DFT results

Calculations on MgPb₂SnS₄ (magnesium lead tin sulfide) in C2/m with hybrid DFT (HSE06) yield an enthalpy of formation of -0.71 eV/atom.

Calculations on Ag in Im-3m with sX-LDA yield a calculated energy band gap of 0.00 eV. Measurements on Ag (Fm-3m) find a band gap of 0 eV (a metal, no gap).